When tin at the antimony position ($\mathrm{Sn_{Sb}}$) in CaCuSb [P6$_3$/mmc] (under the most favorable growth conditions for the defect) is calculated with r²SCAN with HSE06 band edges, the formation energy with Fermi level in mid gap is -0.24 eV.